RPBE on r2SCAN geometries run on TaN (space group P-62m), Pd_Ta defect, most favorable crystallographically distinct site, rich conditions limited only by the pure elements or spontaneous vacancies, no other intermetallics or compounds included (remark: not checked against measurements; may not be converged with the cell's size) finished: dissolution energy of Pd from bulk Pd (Ta-rich) = 3.45 eV, dissolution energy of Pd from bulk Pd (N-rich) = 1.48 eV
optB86b-vdW on r2SCAN geometries run on TiC (space group Fm-3m), Be_C defect, Δμi ≤ 0 and vacancy E_f ≥ 0 as the only bounds on the rich limits, no limits from other compounds (remark: not checked against measurements) finished: dissolution energy of Be from bulk Be (Ti-rich) = 1.95 eV, dissolution energy of Be from bulk Be (C-rich) = 2.81 eV
PBEsol on r2SCAN geometries run on HfB2 (space group P6/mmm), interstitial W (remark: not checked against measurements; may not be converged with the cell's size; it pushes an atom of B off its site) finished: heat of solution of W from bulk tungsten = 13.76 eV
RPBE on r2SCAN geometries run on AlNi (space group Pm-3m), K_Ni defect, Δμi ≤ 0 and vacancy E_f ≥ 0 as the only bounds on the rich limits, no limits from other compounds (remark: not checked against measurements; may not be converged with the cell's size) finished: dissolution energy of K from bulk K (Ni-rich) = 6.69 eV, dissolution energy of K from bulk K (Al-rich) = 5.65 eV
optB86b-vdW on r2SCAN geometries run on IrSi (space group Pnma), Co_Si defect, Δμi ≤ 0 and vacancy E_f ≥ 0 as the only bounds on the rich limits, no limits from other compounds (remark: not checked against measurements) finished: dissolution energy of Co from bulk Co (Ir-rich) = 1.63 eV, dissolution energy of Co from bulk Co (Si-rich) = 2.92 eV
PBE0-D3(BJ) on r2SCAN+rVV10 geometries run on amorphous SiO2 of ordinary density, built by bond switching, one NO molecule, at one cell's lowest site, centred 3.14 Å from the nearest atom of the undisturbed glass, closest contact N to O 3.05 Å (remark: not checked against measurements; the glass is a bond-switching model; the search can miss sites where the gas takes an electron or reacts) finished: solution energy E_sol (gas-phase reference, negative = bound) = -0.29 eV
rev-vdW-DF2 on r2SCAN+rVV10 geometries run on TiSi2O6 in the amorphous state, one CO molecule, most stable location in one simulation box, center-to-nearest-atom distance in undisturbed glass: 3.06 Å, shortest contact: C···O 2.88 Å (remark: not checked against measurements; a learned potential made the glass) finished: solution energy E_sol (gas-phase reference, negative = bound) = -0.27 eV
r2SCAN+rVV10 on rescaled r2SCAN geometries run on Nb2N (space group P-31m), interstitial Cl, most stable site, Cl taken from HCl with release of H2 (remark: not checked against measurements; the lowest interstitial has a host atom off its site, which may take a high barrier to reach; in the undisturbed crystal it would dissolve less, bind to vacancies more strongly and perhaps move faster) finished: heat of solution without zero-point correction = 4.46 eV, solution energy with zero-point vibrational energy (ZPVE) evaluated at the r2SCAN level = 4.48 eV
optB86b-vdW on r2SCAN geometries run on TiSi2 (space group Cmcm), Os_Ti defect (remark: not checked against measurements) finished: solution energy of Os relative to bulk Os and bulk Ti = 2.78 eV
RPBE on r2SCAN geometries run on germanium interstitial in amorphous MoN, relaxation started from the biggest holes in the network, averaged over sites (remark: not checked against measurements; a learned potential made the glass; an estimate, as the glass settled further at some sites) finished: heat of solution relative to bulk Ge = 1.32 eV
optB86b-vdW on r2SCAN geometries run on Ti2N (space group P4_2/mnm), Pd_i defect (remark: not checked against measurements) finished: heat of solution of Pd from bulk palladium = 3.55 eV
RPBE on rescaled r2SCAN geometries run on AlTi2N (space group P6_3/mmc), F bound to the Ti vacancy, F coordination: 1 Al + 2 Ti, vacancy E_f included, F ref.: HF with H2 evolved, Ti ref.: pure element (remark: not checked against measurements) finished: heat of solution without zero-point correction = 2.98 eV, solution energy with zero-point vibrational energy (ZPVE) evaluated at the r2SCAN level = 2.94 eV
r2SCAN run on VN (space group P-6m2), Ge_V defect (remark: not checked against measurements) finished: solution energy of Ge relative to bulk Ge and bulk V = 5.88 eV
r2SCAN run on phosphorus interstitial in amorphous Zr41Si11N48, relaxation started from the biggest holes in the network, averaged over sites (remark: not checked against measurements; a learned potential made the glass) finished: heat of solution relative to bulk P = -0.38 eV
rev-vdW-DF2 on r2SCAN+rVV10 geometries run on Sc2O3 in the amorphous state, one H2 molecule, most stable location in one simulation box, center-to-nearest-atom distance in undisturbed glass: 2.11 Å, shortest contact: H···O 2.06 Å (remark: not checked against measurements; a learned potential made the glass; bonds of the glass change; for the intact gas, which may also react with the glass) finished: solution energy E_sol (gas-phase reference, negative = bound) = 0.20 eV
PBEsol on r2SCAN geometries run on MoN (space group Pnma), Ge_N defect (remark: not checked against measurements; the perfect host can distort, which makes this less sure) finished: E_sol(Ge) vs. bulk Ge and N2 = 5.12 eV
RPBE on r2SCAN geometries run on PtAl2 (space group Fm-3m), Sb on Al's site (remark: not checked against measurements) finished: solution energy of Sb relative to bulk Sb and bulk Al = 1.00 eV
PBEsol on r2SCAN geometries run on MoP (space group P-6m2), Pd_i defect (remark: not checked against measurements) finished: heat of solution of Pd from bulk palladium = 5.04 eV
rev-vdW-DF2 on r2SCAN+rVV10 geometries run on amorphous SiBCN with 8 at.% H (Si28B24N54C8H10 model), one NO molecule, most stable location in one simulation box, center-to-nearest-atom distance in undisturbed glass: 2.65 Å, shortest contact: O···H 2.35 Å (remark: not checked against measurements; the glass is a bond-switching model; the search can miss sites where the gas takes an electron or reacts; for the intact gas, which may also react with the glass) finished: solution energy E_sol (gas-phase reference, negative = bound) = -0.43 eV
HSE06 on r2SCAN geometries run on one additional Co atom in a densified amorphous SiO2 network, q = +2, midgap Fermi level, mean over the most stable site in each supercell (remark: not checked against measurements; the glass is a bond-switching model) finished: solution energy relative to a free Co atom = -1.36 eV
PBEsol on r2SCAN geometries run on Mo3Si (space group Pm-3n), Be on Si's site, rich limits set by the pure elements or spontaneous vacancies, ignoring other compounds (remark: not checked against measurements) finished: dissolution energy of Be from bulk Be (Mo-rich) = -0.41 eV, dissolution energy of Be from bulk Be (Si-rich) = 1.08 eV
r2SCAN+rVV10 on r2SCAN geometries run on an extra Mn atom in amorphous HfSiO4, charge +3, Fermi level at mid-gap, mean over cells' lowest sites (remark: not checked against measurements; a learned potential made the glass) finished: heat of solution relative to bulk Mn = 0.58 eV, solution energy relative to a free Mn atom = -2.88 eV
r2SCAN run on Al3Nb (space group I4/mmm), Nb-site vanadium, Δμi ≤ 0 and vacancy E_f ≥ 0 as the only bounds on the rich limits, no limits from other compounds (remark: not checked against measurements) finished: dissolution energy of V from bulk V (Nb-rich) = 0.71 eV, dissolution energy of V from bulk V (Al-rich) = -1.22 eV
HSE06 on r2SCAN geometries run on platinum interstitial in amorphous Al2O3, q = +1, midgap Fermi level, mean over the most stable site in each supercell (remark: not checked against measurements; a learned potential made the glass) finished: solution energy relative to a free Pt atom = -1.80 eV